First-principles data

a-Al2O3 with a surface OH coverage of 7.2 per nm², reaction O-H* + MoO2Cl2 → O-MoO2Cl* + HCl at a full inhibitor layer of dichlorodimethylsilane (bound by SiMe2Cl2 + H* → SiC2H6Cl* + HCl; 3.6 per nm²), less one molecule per cell,, 1.11 nm² cell by ωB97M-V//r2SCAN+rVV10 (remark: not checked against measurements; one patch of a glass that a learned potential made; the slab has a lower form) -> apparent activation energy relative to the separated reactants 0.64 eV, barrier height measured from the adsorbed state 1.32 eV, ΔE, separated reactants → adsorbed products 0.32 eV, overall reaction energy, separated reactants to separated products -0.05 eV
cleavage of the Si–O bond of the borosilicate glass model cluster Si(OH)3-OB(OH)3⁻ by aqueous HF, 3 further explicit waters, etchant at 1 mol/L, an alternative to the lowest path found, associative path by PBE0-D3(BJ)/SMD//B3LYP-D4 (remark: this method missed its lab check) -> ΔG‡(25 °C, largest rise from reactants or any earlier minimum) 65.4 kJ mol⁻¹
the reaction Ti(CH3)(NH2)Cl3* → Ti(NH2)Cl3* + CH3* on N/Ti-terminated TiN(100) by RPBE//rev-vdW-DF2 (remark: this method puts whole depositions too far uphill) -> energy of reaction with all species adsorbed separately -0.43 eV
beta-Ga2O3 (C2/m), Mg on Ga's site, in its lowest form at each charge by hybrid DFT (HSE06) (remark: not checked against measurements) -> acceptor ionization energy (0/−1) 0.80 eV, ∂(ε(0/-1) − E_VBM)/∂P -6 meV/GPa, pressure coefficient of EC − ε(0/-1) 52 meV/GPa; vs lab value: Ga2O3 (β, C2/m): defect level above the valence band = 1.1 eV (single crystal, for Mg, acceptor (0/-), level assumed equal to activation energy, resistivity activation energy)
clean NiAl(110), MoO2Cl2 adsorbed, 0.92 nm² cell by optB88-vdW//r2SCAN+rVV10 (remark: not checked against measurements; a structure isn't fully relaxed) -> energy of molecular adsorption, with negative values meaning bound -2.52 eV
intermediate in the aqueous cleavage of the Ge-Ge bond of GeF3-GeH3 (a cluster model of germanium) by HF, 3 further explicit waters, etchant at 1 mol/L, associative path; at this point: adduct by B3LYP-D4/C-PCM -> r(Ge–Ge_leaving) 2.443 Å
3-layer MoS2 with AbA BcB CaC stacking, sites lettered from the bottom, anions in capitals by HSE06-D3(BJ) on r2SCAN+rVV10 geometries (remark: not checked against measurements) -> electrostatic potential difference (vacuum above minus vacuum below) -101.0 mV, P_2D (out of plane, positive upward) -0.894 pC/m
monoclinic (P21/c) ZrO2 with uncompensated vacancies on 4.69% of the O sites, stress-free, Zr32O61 cell by DFT-PBEsol (remark: not checked against measurements) -> energy relative to the polar orthorhombic Pca2_1 phase -39.9 meV per formula unit
gaseous ClO, name: chlorine monoxide by PBE0-D3(BJ)//ωB97X-D3(BJ) (remark: not checked against measurements) -> vertical ionization energy 10.96 eV, vertical first electron affinity 1.94 eV, anion vertical detachment energy 2.21 eV
a-MgSiO3, reaction Si-O + HF → Si-F + H-O of one molecule with one Si-O bond, lowest found in a search over such bonds by r2SCAN on r2SCAN+rVV10 geometries (remark: the same calculation in r2SCAN+rVV10 missed its lab check on reaction energies; a learned potential made the glass; the search is unsure in glasses with a metal) -> ΔEr with respect to the isolated gas molecule and the empty glass host (exothermic if < 0) -1.07 eV
amorphous indium gallium zinc oxide with an atomic ratio of In:Ga:Zn = 2:1:2, interstitial H (charge 0; as H on metal; nearest metals Zn at 1.7 Å, Ga at 2.0 Å, In at 2.9 Å, In at 3.0 Å and Ga at 3.2 Å) by HSE06 on r2SCAN geometries (remark: not checked against measurements; a learned potential made the glass; the structure isn't a minimum in HSE06; this form is never the stable one in HSE06) -> overall ESR hyperfine broadening from In, Ga and H nuclei (standard deviation σ) 17.7 mT, rms width of the whole ESR spectrum from In, Ga and H hyperfine coupling with the dominant nucleus omitted 8.5 mT, PR_spin (fraction of cell, ≈160 atoms) 0.038
Ga adatom on a free-standing 1T-TiS2 monolayer containing a single top-layer S vacancy by RPBE on r2SCAN+rVV10 geometries (remark: the same calculation in r2SCAN+rVV10 missed its lab check) -> adsorption energy at the most stable site, relative to the isolated atom (positive = bound) 2.43 eV, transition-state energy for penetration relative to the free atom -0.04 eV, ΔE at the most stable site, relative to an adatom on the defect-free sheet 0.05 eV, energy relative to an adatom on the pristine sheet at the transition state for passing through 2.43 eV
diamond (C), Ag_i center by r2SCAN with HSE06 band edges (remark: a lower state may be missing; not converged with the cell's size) -> zero-phonon transition energy for electron capture by the q = +1 defect 3.15 eV, Franck–Condon shift for electron capture at charge +1 0.84 eV, average vibrational quantum for electron capture by a centre of charge +1 56 meV, S (Huang–Rhys, lower bound) for e⁻ capture at q = +1 15.2, classical electron capture barrier ΔEb (initial charge +1) 1.57 eV, emission linewidth at room temperature for electron capture by the +1 charge state 0.57 eV
zircon-type HfSiO4, In_Si center by G₀W₀@r2SCAN + r2SCAN relaxation energies (remark: a charge may not be stable; an unsure finite-size correction; the carriers may be the host's own; the host's gap may be too narrow; the carriers probably lie mostly on the host's atoms; not converged with the cell's size; not checked against measurements) -> charge-state transition level (+3/+2) referenced to the VBM 0.60 eV
amorphous InGaZnO4 (cooled at 3 K/ps), O atom (neighbours Ga at 1.85 Å (which has 4 O), In at 2.09 Å (6 O), In at 2.20 Å (6 O)), defect-free, quenched sample 4, 1 eV broadening, energy scale calibrated to ZnO's measured peak by r2SCAN with half a core hole (remark: not checked against measurements; a learned potential made the glass) -> cross section at the 1st of 5 maxima in the O K-edge NEXAFS spectrum 0.93 Mb, O K-edge XAS peak cross-section (peak 2 of 5) 0.92 Mb, O K-edge absorption cross section at the 3rd of 5 peaks 0.73 Mb, O K-edge XAS peak cross-section (peak 4 of 5) 0.72 Mb, O K-edge XAS peak cross-section (peak 5 of 5) 0.52 Mb
amorphous In-Ga-Zn oxide (In:Ga:Zn = 1:3:6), O atom (neighbours Ga at 1.86 Å (which has 4 O), Zn at 1.96 Å (4 O), In at 2.15 Å (6 O); 2.49 Å from the defect) at an O vacancy (charge +2; the missing O was bonded to 1 Ga and 3 Zn; nearest metals Zn at 2.1 Å, Ga at 2.3 Å, Zn at 2.5 Å, Zn at 2.6 Å and Zn at 3.1 Å) by HSE06 on r2SCAN geometries (remark: such values missed their lab check; a learned potential made the glass; includes a lasting rearrangement of the glass; the sign means little, as η is near 1) -> ¹⁷O QCC (C_Q) 4.64 MHz, asymmetry ηQ of the quadrupole coupling tensor 0.94
SiO2 (amorphous, dried, strained exposed Si, 1.4 free OH/nm²), reaction O-H* + Ru(tmm)(CO)3 → O-Ru(CO)3(tmm·H)* (Ru(tmm)(CO)3 = tricarbonyl(trimethylenemethane)ruthenium), 1.45 nm² cell by r2SCAN+rVV10 (remark: one patch of a glass that a learned potential made; the saddle covers only part of the step; the saddle may be that of another motion; the slab has a lower form) -> partial charge of the reacting O atom at the transition state from Bader analysis -1.47 e, partial charge of the reacting H atom at the transition state from Bader analysis 0.60 e, partial charge of the reacting Ru atom at the transition state from Bader analysis 0.94 e, partial charge of the reacting C atom at the transition state from Bader analysis -0.16 e
the fifth intermediate in the aqueous cleavage of the Si-N bond of Si(NH2)3-NHSi(NH2)3 (a cluster model of silicon nitride) by HF with H3O⁺, 3 further explicit waters, etchant at 1 mol/L, its parts already together, associative path; at this point: adduct by B3LYP-D4/C-PCM -> distance between the central Si and the leaving N 1.788 Å
Si-doped antipolar orthorhombic Pbca Hf0.5Zr0.5O2 with 6.25% of the cation sites occupied by Si, clamped to the polar phase's (111) plane at +1% biaxial strain, in its own lowest orientation, one quasi-random Hf15Zr15Si2O64 cell by HSE06 on r2SCAN+rVV10 geometries (remark: not checked against measurements) -> calculated band gap Eg (counting any defect levels) 5.24 eV
amorphous Ta2O5 with 4.7 OH per nm², reaction O-H* + Hf(MeCp)2Me(OMe) → O-Hf(MeCp)2Me* + MeOH (Hf(MeCp)2Me(OMe) = methoxo(methyl)bis(methylcyclopentadienyl)hafnium), 1.27 nm² cell by optB88-vdW//r2SCAN+rVV10 (remark: not checked against measurements; one patch of a glass that a learned potential made; the slab has a lower form) -> ΔE, separated reactants → adsorbed products -1.45 eV, overall reaction energy, separated reactants to separated products -1.27 eV, ΔE_des (gaseous product) 0.18 eV
C + Pd system (two neutral atoms in free space), lowest electronic state found, positive if the Pd end is positive by scalar-relativistic r2SCAN -> dipole moment with the atoms 0.15 Å apart -0.84 D, dipole moment with the atoms 0.2 Å apart -0.71 D, dipole moment with the atoms 0.25 Å apart -0.40 D, dipole moment with the atoms 0.3 Å apart 1.89 D, dipole moment with the atoms 0.35 Å apart 1.21 D, dipole moment with the atoms 0.4 Å apart 0.52 D
monoclinic (P21/c) ZrO2 with Ca on 6.25% of the cation sites and compensating vacancies on 3.12% of the O sites, stress-free, one quasi-random Zr30Ca2O62 cell by r2SCAN+rVV10 -> direction-averaged clamped-strain static permittivity 19.3, ε_min^S (static, smallest principal value) 16.5, intermediate principal component of the static permittivity tensor (clamped) 20.1, greatest principal value of the static relative permittivity tensor at zero strain change 21.2
amorphous indium gallium zinc oxide with an atomic ratio of In:Ga:Zn = 1:1:2, Zn atom (bonded to 4 O; 3.35 Å from the defect) at an O vacancy (charge +2; the missing O was bonded to 1 In, 1 Ga and 2 Zn; nearest metals Zn at 1.8 Å, In at 2.3 Å, Zn at 2.5 Å, Zn at 3.0 Å and Ga at 3.1 Å) by HSE06 on r2SCAN geometries (remark: such values missed their lab check; a learned potential made the glass; includes a lasting rearrangement of the glass) -> C_Q(⁶⁷Zn) 25.0 MHz
Ti (P6_3/mmc), silicon on a titanium site at an I2-type (0001) stacking fault by PBEsol on r2SCAN geometries (remark: not checked against measurements) -> segregation energy at the site closest to the fault plane (negative = bound) -0.291 eV
reaction Ir(C2H4)2(acac)(g) + 3/2 HCHO(g) → Ir(s) + 7/2 C2H4(g) + 7/2 CO(g) + 2 H2(g), acac: acetylacetonate by optB88-vdW//rev-vdW-DF2 (remark: this method missed its lab check, putting depositions too far uphill) -> electronic energy change of the reaction, ΔE 3.68 eV, reaction Gibbs energy at 200 °C with all gaseous species at partial pressures of 1 bar -1.66 eV, reaction Gibbs energy at 300 °C with all gaseous species at partial pressures of 1 bar -2.62 eV, reaction Gibbs energy at 400 °C with all gaseous species at partial pressures of 1 bar -3.57 eV
gas-phase conversion of SiF4 to SiF3I via protonolysis by HI with release of HF by PBE0-D3(BJ)//ωB97X-D3(BJ) -> ΔH_rxn at 298 K 71.9 kJ mol⁻¹
beta-Si3N4 (0001) surface, 6.0 NH2/nm² + 6.0 NH/nm², reaction N-W(NtBu)2(NMe2)* + NH3 → N-W(NtBu)2(NH2)* + HNMe2 (co-reactant's ligand exchange; following N-H* + W(NtBu)2(NMe2)2 → N-W(NtBu)2(NMe2)* + HNMe2; the grafted W is bonded to one NH of the surface), 1.50 nm² cell by HSE06-D3(BJ)//r2SCAN+rVV10 (remark: r2SCAN+rVV10 missed its lab check on barriers) -> ΔE‡ (from the adsorbed state) 1.04 eV, TS energy vs. separated reactants 0.77 eV, ΔE‡_rev (adsorbed products) 0.83 eV, effective energy barrier including the desorption step (largest climb from any state to any later state) 1.04 eV
PdBi (Cmc2_1), r2SCAN structure, axes b < a < c by LAK -> Sharvin conductance per unit area through the (111) plane 0.519 ×10¹⁵ S/m²
HCN adsorbed on the (111) facet of NiSi2 with Si as the terminating layer by rev-vdW-DF2 -> shortest C–Si bond length between adsorbate and surface 2.01 Å, shortest N–Si bond length between adsorbate and surface 1.79 Å, length of the C–H bond in the adsorbed state 1.10 Å, length of the C–N bond in the adsorbed state 1.28 Å
GaF3(01-12) at its fivefold site, reaction Ga(py)2* + 3 F* → Ga vacancy + GaF3(py)2(g) (py = pyridine) at a top Ga atom (originally bonded to 5 F), 2.01 nm² cell by ωB97M-V//r2SCAN+rVV10 (remark: not checked against measurements; a state may be metastable) -> E_des of the etch product 3.92 eV
reaction NH* → H* + N* on Si-terminated C54-TiSi2(111) by harmonic transition-state theory on rev-vdW-DF2 (remark: this method missed its lab check on barriers) -> decadic logarithm of the forward rate coefficient in s⁻¹ at 200 °C 2.8, decadic logarithm of the forward rate coefficient in s⁻¹ at 300 °C 4.7, decadic logarithm of the forward rate coefficient in s⁻¹ at 400 °C 6.0, log₁₀(k_−1/s⁻¹), reverse step, per site with θ = 1 for each reacting adsorbate, T = 300 °C 2.1
3C-SiC (F-43m), vacancy of Si, 3C polytype, charge -1, spin 3/2, about Td symmetry, nucleus: Si with 4 C at 1.89 Å, 3.46 Å from the atom with the most spin, mean of 12 alike by hybrid DFT (HSE06) (remark: the isotropic part lacks core polarization) -> weakest principal silicon-29 hyperfine coupling 0.11 MHz, middle principal silicon-29 HFC value by magnitude 0.53 MHz, largest-magnitude principal value of the ²⁹Si hyperfine tensor 0.60 MHz